DFT results

Hf0.5Zr0.5O2/SiO2 on Si(001), Si atom (bonded to 4 Si at 2.34 to 2.35 Å; 2.7 Å from the defect's centre; 7.1 Å into the Si from the Si/SiO2 interface at the channel's lower face) at interstitial H (charge -1; 7.4 Å into the Si from the Si/SiO2 interface at the channel's lower face) in a stack by HSE06 (remark: one small model of the interface) -> intrinsic-atomic-orbital (IAO) charge of Si (ground state) 0.00 e
the reaction Ni(iPr-amd)2* → Ni(iPr-amd)* + iPr-amd* on Al/Ni-terminated NiAl(110) precovered with 12.2 Al per nm², 1.64 nm² cell, iPr-amd: N,N'-diisopropylacetamidinate by optB88-vdW//rev-vdW-DF2 (remark: the same calculation in rev-vdW-DF2 missed its lab check on clean surfaces' barriers; the saddle has no imaginary mode on a rigid slab; the surface itself rearranges) -> energy of the transition state relative to the gas-phase reactant -3.65 eV